Computed values

## Mg2Ir3Al (P63/mmc, #194)
DFT (r2SCAN) results
crystal density: 11.36 g/cm³
formation energy with respect to competing phases: 128 meV/atom
cohesive energy per atom: 5.24 eV atom⁻¹
density of states at the Fermi level: 0.53 per eV per atom

## ThCSb (P4/nmm, #129)
r2SCAN+rVV10 results
crystal density: 8.19 g/cm³
formation energy with respect to competing phases: 562 meV/atom
cohesive energy per atom: 5.82 eV atom⁻¹
density of states at the Fermi level: 0.66 per eV per atom

## Pt2GaAl2 (P-3m1)
DFT (r2SCAN) results
crystal density: 10.60 g/cm³
formation energy with respect to competing phases: 14 meV/atom
density of states at the Fermi level: 0.16 per eV per atom

## NaIr2O6 (P-31m, #162)
DFT (PBEsol) results
crystal density: 7.15 g/cm³
density of states at the Fermi level: 0.32 per eV per atom

## KTl3PbS3 (Cc)
DFT (r2SCAN) results
crystal density: 6.92 g/cm³
cohesive energy per atom: 2.98 eV atom⁻¹

## Pt3Cd (Cmmm, #65)
DFT (r2SCAN) results
crystal density: 18.10 g/cm³
formation energy with respect to competing phases: -12 meV/atom
cohesive energy per atom: 4.77 eV atom⁻¹
density of states at the Fermi level: 0.80 per eV per atom

## Cs2TlSbI6 (Fm-3m, #225)
r2SCAN+rVV10 results
crystal density: 4.68 g/cm³
formation energy with respect to competing phases: 44 meV/atom
cohesive energy per atom: 2.55 eV atom⁻¹

## Li3Pt3BeB (P-6, #174)
DFT (r2SCAN) results
crystal density: 10.81 g/cm³
formation energy with respect to competing phases: 49 meV/atom
cohesive energy per atom: 4.56 eV atom⁻¹
density of states at the Fermi level: 0.21 per eV per atom

## Bi(CO3)(OH) (Pna21, #33)
DFT (r2SCAN) results
crystal density: 4.97 g/cm³
formation energy with respect to competing phases: 41 meV/atom
cohesive energy per atom: 4.68 eV atom⁻¹

## Zr2CHF (P3m1)
r2SCAN+rVV10 results
crystal density: 5.93 g/cm³
formation energy with respect to competing phases: 82 meV/atom
cohesive energy per atom: 6.21 eV atom⁻¹
density of states at the Fermi level: 0.13 per eV per atom

## fergusonite LuNbO4 (C2/c, #15)
DFT (r2SCAN) results
crystal density: 7.71 g/cm³
formation energy with respect to competing phases: -106 meV/atom

## TlI3 (Pnma)
r2SCAN+rVV10 results
crystal density: 6.16 g/cm³
cohesive energy per atom: 2.06 eV atom⁻¹

## AlB2-type TiB2 (P6/mmm, #191)
DFT (r2SCAN) results
crystal density: 4.52 g/cm³
formation energy with respect to competing phases: -258 meV/atom
cohesive energy per atom: 6.80 eV atom⁻¹
density of states at the Fermi level: 0.12 per eV per atom
observed: density 4.5 g/cm³ (pore-free), cohesive energy 445 kcal/mol (derived from formation enthalpy at 298 K)

## Pt2TeCl2 (Ibam)
r2SCAN+rVV10 results
crystal density: 7.86 g/cm³
cohesive energy per atom: 3.97 eV atom⁻¹

## LaAlSi (I41md, #109)
DFT (r2SCAN) results
crystal density: 4.67 g/cm³
formation energy with respect to competing phases: -56 meV/atom
cohesive energy per atom: 4.81 eV atom⁻¹
density of states at the Fermi level: 0.11 per eV per atom

## K2HfS2F2 (C2/m, #12)
DFT (r2SCAN) results
crystal density: 3.99 g/cm³
formation energy with respect to competing phases: -58 meV/atom
cohesive energy per atom: 4.88 eV atom⁻¹

## Ca2ZnN2 (I4/mmm, #139)
DFT (r2SCAN) results
crystal density: 3.61 g/cm³
formation energy with respect to competing phases: -120 meV/atom
cohesive energy per atom: 3.91 eV atom⁻¹

## SrAgO2 (P4/mmm, #123)
DFT (r2SCAN) results
crystal density: 6.37 g/cm³
cohesive energy per atom: 4.25 eV atom⁻¹
density of states at the Fermi level: 0.148 per eV per atom

## LiIn3Bi (P4mm, #99)
r2SCAN+rVV10 results
crystal density: 7.50 g/cm³
formation energy with respect to competing phases: 25 meV/atom
cohesive energy per atom: 2.58 eV atom⁻¹
density of states at the Fermi level: 0.37 per eV per atom

## LaAcO2Te (P4/mmm, #123)
DFT (r2SCAN) results
crystal density: 7.40 g/cm³
formation energy with respect to competing phases: 5 meV/atom
cohesive energy per atom: 6.37 eV atom⁻¹

## TbNi2CuSi6 (P4/nmm, #129)
DFT (r2SCAN) results
crystal density: 5.67 g/cm³
formation energy with respect to competing phases: 92 meV/atom
density of states at the Fermi level: 0.27 per eV per atom

## Lu2NiSn6 (Cmmm, #65)
DFT (r2SCAN) results
crystal density: 8.86 g/cm³
formation energy with respect to competing phases: -5 meV/atom
cohesive energy per atom: 4.05 eV atom⁻¹
density of states at the Fermi level: 0.31 per eV per atom

## anti-K2NiF4-type Ca4P2O
r2SCAN+rVV10 results
crystal density: 2.64 g/cm³
formation energy with respect to competing phases: -42 meV/atom
cohesive energy per atom: 4.62 eV atom⁻¹

## cubic antiperovskite Li3SeF
r2SCAN+rVV10 results
crystal density: 3.21 g/cm³
formation energy with respect to competing phases: 56 meV/atom
cohesive energy per atom: 3.77 eV atom⁻¹